glassy InGaZnO4, O atom (bonded to 1 In and 3 Zn; 2.53 Å from the defect) at an O vacancy holding one H (charge -1; as H on metal; the missing O was bonded to 2 In, 1 Ga and 1 Zn; nearest metals In at 2.1 Å, Ga at 2.1 Å, Zn at 2.2 Å, In at 2.3 Å and Zn at 3.3 Å) | DFT (r2SCAN) (remark: such values missed their lab check; a learned potential made the glass; it may ionize in a larger cell; metals trap two of the electrons, and in HSE06 such forms are almost never as stable as charge +1) | electric quadrupole coupling constant C_Q of the O-17 nucleus -1.93 MHz | asymmetry parameter η of the electric field gradient tensor 0.76